Within HSE06, a Si dangling bond (backed by two O and one Si) near the interface of SiO2 on Si(110) (1.4 Å into the amorphous SiO2 from interface 1, total charge +1, reaction: Si-H → bare Si + H in a nearby bond) (remark: one path at one site in one model; this method missed its lab check) is found to have a reverse activation energy of 0.54 eV. Within r2SCAN+rVV10//rev-vdW-DF2, O-assisted conversion of the EtCp ligand on Ni(111) (EtCp* + O* → cyclo[C(CHCH₃)CHCHCHCH]* + OH*) (remark: not checked against measurements) is found to have a reaction energy with each species adsorbed separately of -0.24 eV. Within RPBE-D3//r2SCAN+rVV10, Br2 adsorbed on Si(100)-(2×1), with one Cl on each dimer atom (coverage 0.85 per nm², intact) (remark: not checked against measurements) is found to have an energy of adsorption, negative when adsorption is favorable of -0.17 eV. Ru(C2H4)Cp(CO)2 adsorbed on Ru(10-11) was studied in optB88-vdW//rev-vdW-DF2 (remark: the same calculation in rev-vdW-DF2 missed its lab check; a ligand is bound by another atom than usual; some starts fell apart, so it may be short-lived), where its formation energy ΔEf with respect to solid ruthenium and gaseous CH₄, H₂O and H₂ equals 6.57 eV. the reaction chd* → cyclo[CH2CHCHCHCHCH]* + H* on Mo(110) precovered with 10.7 H per nm² (1.12 nm² cell, chd: 1,3-cyclohexadiene) was studied in harmonic transition-state theory on RPBE//rev-vdW-DF2 (remark: any barrier to entering the layer is left out; may be too fast, as any rise to the separated fragments isn't counted), where its log10(sr) at 300 °C, with sr the reactive sticking coefficient without blocking by the layer equals -1.6. Mo(cyclo[CCHCHCHCH])Cp adsorbed on Si-terminated hexagonal MoSi2(10-11) was studied in rev-vdW-DF2, where its shortest Mo–Si bond length between adsorbate and surface equals 2.48 Å, its shortest Mo_ads–Mo_surf distance equals 3.22 Å, its shortest C–Si bond length between adsorbate and surface equals 1.92 Å, its r_max(Mo–C), adsorbate-internal bonds equals 2.38 Å and its maximum C-C bond length within the adsorbate equals 1.50 Å. Within PBEsol ΔSCF on r2SCAN+rVV10 geometries, a C atom (in a molecule with no bond to the surface; bonded to O and Co; one of 2 alike) of intact adsorbed CoCp(CO)2 on amorphous SiO2 with 4.1 OH per nm² (coverage 0.69 per nm²) (remark: its lab check passed, but had no case like this; one small patch, and a learned potential made the glass; the surface is metastable, as it has a lower form) is found to have a BE(C 1s) relative to E_vac of the surface prior to adsorption (single-line experimental calibration) of 292.55 eV. Within ωB97M-V/SMD//B3LYP-D4, the aqueous reaction in which the HO₂⁻ anion oxidizes the germanium–silicon bond of the SiGe model cluster GeH₂(SiH₃)-SiH₃ (additional explicit waters: none, etchant: 1 mol/L, oxidation mechanism: stepwise) (remark: this method missed its lab check; with so few waters the separated reactants lie too high, so the etchant seems too reactive) is found to have a Gibbs free energy of the reactant complex relative to the separated reactants at 25 °C of 24.4 kJ/mol, a free energy of the Si–O bond-forming transition state TS1 relative to the isolated reactants at 25 °C of 27.0 kJ/mol, a Gibbs free energy of the intermediate (bond intact) relative to the separated reactants at 25 °C of -19.8 kJ/mol, a Gibbs energy of the second transition state relative to the separated reactants (Ge-O forms, Ge-Si breaks and O-O breaks, 25 °C) of 13.2 kJ/mol and a product-complex free energy at 25 °C, referenced to the free reactants of -427.1 kJ/mol. H2O adsorbed on bare CoSi2(111), ending in a Si-Co-Si trilayer (coverage 0.91 per nm², intact) was studied in RPBE (remark: not checked against measurements), where its energy of adsorption, negative when adsorption is favorable equals -0.06 eV. Within r2SCAN+rVV10, MoO₂Cl₂ adsorbed on the fluorinated wurtzite ZnO(101̄0) surface with a surface F density of 11.9 nm⁻² (molecular adsorbate, areal density 0.75 nm⁻²) (remark: partly dissociated, with a bond stretched by over 18%; the surface is metastable, as it has a lower form; at best metastable, as a reacted form is lower in r2SCAN+rVV10; a bond of the surface opens) is found to have a deformation energy of the substrate of 4.76 eV, an E(adsorbate in adsorbed geometry) − E(relaxed free adsorbate) of 2.97 eV, an interaction energy between the distorted adsorbate and distorted surface of -9.35 eV, a ΔEc,nl on adsorption (nonlocal dispersion term) of -0.65 eV, a ΔE_ZPE on adsorption of 0.04 eV and a harmonic wavenumber of the highest-frequency adsorbate mode of 934 cm^-1. HfCl4 adsorbed on a full inhibitor layer of aniline (bound by aniline → C6H6N* + H*; 4.5 per nm²) on bare C54-phase TiSi₂(001) (1.57 nm² surface unit cell, gas-phase pressure of 10 Pa) was studied in transition-state theory on r2SCAN+rVV10 (remark: not checked against measurements; the slab has a lower form; with estimated vibrations), where its lg θeq for molecular adsorption at 250 °C, with no reactions considered equals -10.4. Within transition-state theory on r2SCAN+rVV10, one He atom in amorphous TiO2 (at one cell's bottleneck, in a ring of 4 Ti and 4 O atoms, centred 1.87 Å from the nearest atom of the undisturbed glass, closest contact He to O 2.00 Å) (remark: not checked against measurements; a learned potential made the glass; uncertain by an order of magnitude or more; a real film may be far more permeable) is found to have a log₁₀[P/(mol m⁻¹ s⁻¹ Pa⁻¹)] (that cell, dilute gas, 25 °C) of -35.7, a log₁₀[P/(mol m⁻¹ s⁻¹ Pa⁻¹)] (that cell, dilute gas, 200 °C) of -27.3 and a log₁₀[P/(mol m⁻¹ s⁻¹ Pa⁻¹)] (that cell, dilute gas, 400 °C) of -23.1. Fe4 cluster adsorbed on clean TiN(100) (putative global minimum, unreacted with the surface) was studied in r2SCAN+rVV10 (remark: this method missed its lab check; its magnetic state differs between methods), where its Eb/n relative to isolated adatoms (positive = attractive) equals 0.81 eV, its single-atom removal energy, referenced to an isolated adatom on the surface equals 1.78 eV, its E_form per atom (vs. bulk metal) equals 1.49 eV, its average energy per atom needed to remove all atoms of the cluster from the surface to vacuum as free atoms equals 3.39 eV and its splitting energy into 2-atom + 2-atom adsorbed clusters equals 2.07 eV. Within r2SCAN, C on O's site in β-Ga2O3 (C2/m) (charge 0, on the O site with 3 Ga at 1.84 to 1.94 Å, atom: Ga with 5 O at 1.96 to 2.21 Å and 1 C at 1.97 Å, 2.0 Å from the defect) is found to have a ground-state Bader charge of Ga of 1.81 e and a Bader charge difference Δq of Ga (defective minus pristine crystal) of -0.19 e. interstitial H in amorphous In-Ga-Zn oxide (In:Ga:Zn = 2:2:1) (mean over 3 sites with 1 In around the site) was studied in HSE06 (remark: a learned potential made the glass; not checked against measurements; in r2SCAN it would probably ionise first at some sites), where its lowest saddle-point energy relative to the initial site for one H hop between metals, q = -1 equals 0.69 eV. The band of the O-H stretch of OH bonded to two Hf (one mode per cell) at the reacting site after the step O-H* + HfCl4 → O-HfCl3* + HCl on hydroxylated monoclinic HfO₂(1̄11) slab carrying 2.3 bridging and 2.3 terminal OH groups per square nanometer (cell area 1.3 nm²) was studied in PBEsol (remark: the product may have lower forms), where its avg. bond length (stretching bonds) equals 0.974 Å. Within HSE06 on r2SCAN+rVV10 geometries, wurtzite-type AlN with boron substituted on 20.8% of the cation sites (zero stress, single Al₃₈B₁₀N₄₈ SQS, lowest-energy unconstrained switching path found, 48 f.u. reversed) is found to have a theoretical band-gap energy (at the transition state) of 5.33 eV. Within a collision-limit estimate on CCSD(T)//PBE0-D3(BJ), the gas-phase reaction Ge(NEt2)2 → Ge(NEt2) + NEt2 (remark: not checked against measurements) is found to have a log₁₀ of the upper-bound high-pressure-limit rate coefficient in s⁻¹ at 200 °C of -10.7, a log₁₀ of the upper-bound high-pressure-limit rate coefficient in s⁻¹ at 300 °C of -5.3 and a log₁₀ of the upper-bound high-pressure-limit rate coefficient in s⁻¹ at 400 °C of -1.5. Within ωB97M-V//ωB97X-D3(BJ), the gas-phase reaction MoO2Br2 + SiCl(OSiH3)3 → MoO(OSi(OSiH3)3)Br2Cl (second reactant: a molecular model of a chloride; surface modeled: silica) (remark: not checked against measurements; another of the model's groups binds in the highest saddle, which may lie too low) is found to have an activation enthalpy at 298 K relative to the separated reactants on the singlet surface of 74.3 kJ/mol. A Zn atom (bonded to 4 O; 3.95 Å from the defect) at an O vacancy (charge 0; the missing O was bonded to 2 Ga and 1 Zn; nearest metals Ga at 1.5 Å, Ga at 1.8 Å, Ga at 3.2 Å, Zn at 3.3 Å and Zn at 3.4 Å) in In-Ga-Zn oxide (amorphous, 1:1:2 metal atomic ratio) was studied in HSE06 on r2SCAN geometries (remark: such values missed their lab check; a learned potential made the glass; includes a lasting rearrangement of the glass), where its ⁶⁷Zn NQCC (C_Q) equals -17.6 MHz. Within optB88-vdW//rev-vdW-DF2, SiHN(CH₃)₂* dissociation to SiN(CH₃)₂* + H* at the (110) surface of tungsten (remark: not checked against measurements) is found to have a reaction energy with each species adsorbed separately of -0.40 eV. Within HSE06, a nearest-neighbor O_Se–O_Se pair on opposite sides of a free-standing 2H-WSe₂ monolayer is found to have a stable charge state at midgap Fermi level of 0.00 e and a lone stable charge state of 0.00 e. Within ωB97M-V//ωB97X-D3(BJ), gaseous Ni(dmap)⁻ (triplet, anion of: (1-dimethylamino-2-propoxo)nickel) (remark: the singlet is spin-contaminated, so the true gap is probably about twice this; a ground state's spin is unsure) is found to have a ΔE_elec(singlet − triplet) of 0.14 eV. Within HSE06 on r2SCAN geometries, an O atom (bonded to 1 In and 3 Zn; 3.19 Å from the defect) at an O vacancy holding one H (charge +1; as H on metal; the missing O was bonded to 4 Zn; nearest metals Zn at 1.9 Å, Zn at 2.0 Å, Zn at 2.0 Å, Zn at 2.8 Å and Zn at 3.1 Å) in amorphous In-Zn oxide (In:Zn = 1:5) (remark: such values missed their lab check; a learned potential made the glass) is found to have a C_Q(¹⁷O) of -1.82 MHz. the gas-phase reaction GaH2(SH) → GaH + H2S was studied in transition-state theory on ωB97M(2)//PBE0-D3(BJ) (remark: not checked against measurements), where its log10[k∞(200 °C)/s⁻¹] equals -13.4, its log10[k∞(300 °C)/s⁻¹] equals -8.6 and its log10[k∞(400 °C)/s⁻¹] equals -5.2. An F atom (in C5HF6O2; bonded to C; one of 6 alike) of reacted hexafluoroacetylacetone (enol) (split into C5HF6O2 (on Zr) and H (on O)) on hydroxylated (1̄11) surface of monoclinic ZrO₂ with 4.5 bridging OH groups per nm² (surface coverage 0.75 nm⁻²) was studied in r2SCAN ΔSCF on r2SCAN+rVV10 geometries (remark: not checked against measurements; other products may be lower), where its shift in fluorine 1s binding energy from that of fluorine bonded to carbon in Hhfac vapor at 1.34 Å from the neighboring heavy atom equals -1.14 eV, its initial-state part of the F 1s shift (relative to F bonded to C in gaseous Hhfac, 1.34 Å from its heavy neighbour) equals -0.06 eV and its final-state (screening) part of the F 1s shift (relative to F bonded to C in gaseous Hhfac, 1.34 Å from its heavy neighbour) equals -1.08 eV. Within HSE06 ΔSCF on r2SCAN geometries, an O atom (neighbours Ga at 1.89 Å (which has 4 O), Ga at 1.89 Å (4 O), In at 2.27 Å (5 O), In at 2.47 Å (6 O)) in amorphous oxide of In and Ga in the atomic ratio 2:1 (no defects, quench #1) (remark: not checked against measurements; a learned potential made the glass) is found to have an O 1s chemical shift in binding energy, referenced to the average of all O sites in the defect-free film of 1.05 eV. Within harmonic transition-state theory on rev-vdW-DF2, CH₂C* → CHC* + H* on the Si-terminated tetragonal WSi₂(112) surface (remark: this method missed its lab check on barriers; the surface itself rearranges) is found to have a log10 of the forward rate constant in s⁻¹ at 200 °C of 3.0, a log10 of the forward rate constant in s⁻¹ at 300 °C of 4.8 and a log10 of the forward rate constant in s⁻¹ at 400 °C of 6.0. Within ωB97M-V//ωB97X-D3(BJ), the gas-phase reaction WCl5 + Si(OH)(OSiH3)3 → W(OH)Cl4 + SiCl(OSiH3)3 (second reactant: a molecular model of a lone silanol; surface modeled: silica) (remark: not checked against measurements; strong spin-orbit coupling is left out) is found to have an activation enthalpy at 298 K relative to the separated reactants on the doublet surface of 18.3 kJ/mol. tetragonal (P42/nmc) ZrO2 with Ge on 6.25% of the cation sites (clamped to the polar phase's (111) plane at +3% biaxial strain, in its own lowest orientation, one quasi-random Zr30Ge2O64 cell) was studied in r2SCAN (remark: the same calculation in r2SCAN+rVV10 missed its lab check; the tetragonal cell is distorted, and is tetragonal only on average), where its energy difference with respect to the film in the monoclinic phase equals -4.6 meV per formula unit. Within r2SCAN+rVV10, the reaction B-N + H2 → B-H + H-N of one molecule with one B-N bond in sp²-bonded amorphous phase of BN (single reaction site chosen for low ETS and low E_product, 1.51 Å bond, first shell of attacked B: 3 N, of leaving N: 3 B, θ at N = 105° and 135° relative to the bond) (remark: not checked against measurements; the glass is a bond-switching model) is found to have an energy of the pre-reaction complex relative to the gas-phase molecule and the bare glass of 0.09 eV. Within HSE06 on r2SCAN geometries, an O atom (bonded to 1 In, 1 Ga and 1 Zn; 2.94 Å from the defect) at an O vacancy holding one H (charge +1; as H on metal; the missing O was bonded to 1 Ga and 2 Zn; nearest metals Zn at 1.9 Å, Ga at 1.9 Å, Zn at 2.3 Å, Zn at 3.5 Å and In at 3.6 Å) in In-Ga-Zn oxide (amorphous, 1:1:4 metal atomic ratio) (remark: such values missed their lab check; a learned potential made the glass) is found to have a C_Q(¹⁷O) of -4.44 MHz.